Relaxed structures from a DFT study of Sn on Se's site in MgZnSe2 (P-4m2)

They can include metastable forms and reference structures, such as a clean host or a free molecule. Learned potentials proposed many of the starting structures, and made any amorphous part.

A periodic cell (Mg12Se23SnZn12, net moment 2 μB), relaxed in DD-RSH-CAM:
48
Lattice="-4.0806 -8.1612 -5.8158 4.0806 -8.1612 5.8158 -8.1612 4.0806 5.8158" pbc="T T T"
Zn -6.377 -6.096 -2.953
Se -2.099 -12.216 -1.543
Se -6.139 -8.137 -1.499
Se -6.167 -4.067 -1.494
Se -1.963 -8.163 -1.44
Se -1.982 -4.054 -1.439
Mg -8.143 -8.142 0.032
Mg -4.068 -8.13 -0.032
Mg -8.172 -4.054 0.042
Mg -4.086 -4.078 -0.033
Mg 0.037 -4.067 0.059
Se -4.105 -10.172 1.484
Se -0.039 -10.199 1.549
Se -8.14 -6.102 1.528
Se -4.07 -6.103 1.486
Se -0.004 -6.112 1.531
Se -7.972 -2.016 1.514
Se -4.022 -2.043 1.491
Se 0.029 -2.016 1.542
Sn 0.041 -14.259 1.68
Zn -6.128 -10.185 2.898
Zn -2.103 -10.196 2.928
Zn 1.996 -10.232 2.933
Zn -10.17 -6.061 2.923
Zn -6.082 -6.089 2.9
Zn -2.053 -6.105 2.911
Zn 2.034 -6.109 2.906
Zn -9.943 -2.028 2.949
Zn -2.023 -2.01 2.924
Zn -5.996 -2.028 2.953
Se -6.111 -12.222 4.307
Se 1.965 -8.158 4.281
Se -6.097 -8.14 4.292
Se -2.076 -8.145 4.301
Se -6.09 -4.077 4.336
Se -2.05 -4.061 4.3
Se -6.102 0.013 4.35
Mg -8.193 -7.971 5.664
Mg -0.049 -8.165 5.818
Mg -4.085 -8.147 5.844
Mg -4.06 -4.072 5.835
Mg -0.028 -4.058 5.818
Mg -8.107 -4.077 5.873
Se -4.149 -6.106 7.34
Se -0.199 -6.111 7.277
Se -4.09 -2.03 7.336
Zn -2.142 -6.125 8.757
Mg -4.128 -4.23 11.49

A periodic cell (Mg12Se23SnZn12, charge +2, net moment 2 μB), relaxed in DD-RSH-CAM with forces of up to 0.13 eV/Å left:
48
Lattice="-4.0806 -8.1612 -5.8158 4.0806 -8.1612 5.8158 -8.1612 4.0806 5.8158" pbc="T T T"
Zn -6.324 -6.082 -2.915
Se -6.108 -8.104 -1.513
Se -6.143 -4.075 -1.507
Se -2.057 -4.126 -1.506
Se -1.918 -8.312 -1.375
Se -1.874 -12.411 -1.222
Mg -4.093 -8.211 0.01
Mg -8.148 -4.223 0.043
Mg -4.109 -4.093 -0.01
Mg -0.005 -3.998 0.026
Mg 0.078 -7.984 0.309
Sn -0.341 -13.53 0.82
Se -3.922 -6.141 1.438
Se -4.124 -10.226 1.514
Se -0.044 -10.232 1.461
Se -8.103 -2.14 1.489
Se -4.088 -2.102 1.545
Se -0.062 -1.948 1.54
Se -8.101 -6.242 1.658
Se 0.054 -5.925 1.662
Zn -10.266 -6.057 2.772
Zn -6.145 -10.288 2.924
Zn -2.099 -10.197 2.891
Zn -5.833 -6.245 2.859
Zn -2.006 -6.114 3.011
Zn -6.089 -2.154 2.962
Zn -2.101 -2.027 2.986
Zn -9.67 -2.13 3.275
Se -6.097 -12.321 4.349
Se 1.943 -8.293 4.268
Se -6.117 -8.219 4.318
Se -2.07 -8.194 4.316
Se -6.209 -4.251 4.379
Se -2.055 -4.059 4.363
Se -6.128 -0.102 4.362
Mg -8.06 -6.673 4.766
Mg -4.091 -8.204 5.839
Mg -0.051 -8.242 5.832
Mg -4.068 -0.076 5.843
Mg -4.101 -4.155 5.853
Mg -0.032 -4.112 5.876
Se -4.086 -6.191 7.338
Se -0.132 -6.188 7.3
Se -4.088 -2.109 7.344
Zn -6.145 -6.21 8.626
Zn -2.095 -6.218 8.784
Zn -6.044 -2.115 8.809
Mg -4.151 -4.123 11.482

A periodic cell (Mg12Se23SnZn12, charge +3, atomic moments summing to 0.5 μB), relaxed in r2SCAN+rVV10:
48
Lattice="-4.0806 -8.1612 -5.8158 4.0806 -8.1612 5.8158 -8.1612 4.0806 5.8158" pbc="T T T"
Zn -6.405 -5.998 -2.837
Se -6.101 -8.057 -1.559
Se -2.057 -4.154 -1.502
Se -6.141 -4.044 -1.456
Se -1.929 -8.319 -1.382
Se -2.006 -12.357 -1.346
Mg -4.117 -8.205 0.014
Mg -4.091 -4.104 0.035
Mg -8.15 -4.173 0.091
Mg 0.001 -4.051 0.055
Mg 0.071 -8.122 0.301
Sn -0.563 -13.256 0.825
Se -0.021 -10.562 1.445
Se -4.112 -10.219 1.532
Se -3.928 -6.158 1.476
Se -8.103 -2.095 1.533
Se -0.108 -1.943 1.536
Se -4.121 -2.1 1.584
Se -8.12 -6.226 1.665
Se 0.042 -6.04 1.655
Zn -10.31 -5.974 2.7
Zn -6.117 -10.235 2.928
Zn -2.114 -10.229 2.905
Zn -5.802 -6.234 2.9
Zn -2.005 -6.132 3.009
Zn -6.104 -2.116 2.989
Zn -2.146 -1.998 2.993
Zn -9.636 -2.143 3.308
Se 1.954 -8.278 4.244
Se -6.041 -12.298 4.302
Se -6.129 -8.217 4.335
Se -2.039 -8.219 4.27
Se -2.084 -4.056 4.308
Se -6.208 -4.242 4.366
Se -6.131 -0.065 4.355
Mg -8.12 -6.641 4.487
Mg -0.049 -8.261 5.836
Mg -4.064 -8.182 5.828
Mg -4.059 -0.062 5.829
Mg -4.096 -4.119 5.857
Mg -0.119 -4.093 5.877
Se -0.117 -6.188 7.302
Se -4.067 -6.168 7.355
Se -4.059 -2.079 7.375
Zn -6.077 -6.253 8.669
Zn -2.079 -6.207 8.772
Zn -6.046 -2.118 8.762
Mg -4.081 -4.207 11.392

A periodic cell (Mg12Se23SnZn12, charge +1, atomic moments summing to 0.5 μB), relaxed in r2SCAN+rVV10:
48
Lattice="-4.0806 -8.1612 -5.8158 4.0806 -8.1612 5.8158 -8.1612 4.0806 5.8158" pbc="T T T"
Zn -6.407 -6.052 -2.888
Se -2.174 -12.253 -1.693
Se -1.958 -8.166 -1.467
Se -6.123 -8.112 -1.527
Se -6.201 -4.057 -1.43
Se -1.962 -4.011 -1.369
Mg -8.131 -8.137 0.019
Mg -4.06 -8.128 -0.032
Mg -4.095 -4.041 0.027
Mg 0.04 -8.339 0.084
Mg -8.207 -4.049 0.107
Mg 0.054 -4.025 0.142
Se -4.047 -10.208 1.447
Se -0.014 -6.2 1.476
Se -4.048 -6.103 1.491
Se 0 -1.837 1.541
Se -0.018 -10.609 1.565
Se -8.136 -6.117 1.563
Se -8.012 -2.004 1.586
Se -4.066 -2.022 1.57
Sn 0.009 -13.939 1.852
Zn -6.068 -10.215 2.818
Zn -2.116 -10.257 2.943
Zn -6.051 -6.071 2.867
Zn -2.029 -6.124 2.883
Zn -10.193 -6.037 2.884
Zn -2.049 -1.993 2.939
Zn -9.954 -1.968 3.021
Zn -6.043 -2.029 3.016
Se -5.986 -8.174 4.185
Se -2.026 -8.18 4.241
Se 1.919 -8.168 4.194
Se -2.022 -4.073 4.242
Se -6.082 -12.204 4.272
Se -6.111 -4.115 4.342
Se -6.121 0.026 4.369
Mg -8.178 -8.02 5.299
Mg -4.029 -8.175 5.824
Mg -0.049 -8.183 5.832
Mg -4.034 -4.097 5.796
Mg -0.015 -4.102 5.794
Se -4.12 -6.125 7.336
Se -0.174 -6.125 7.314
Se -4.049 -2.055 7.311
Zn -6.123 -2.075 8.603
Zn -6.104 -6.201 8.736
Zn -2.131 -6.148 8.759
Mg -4.146 -4.195 11.332
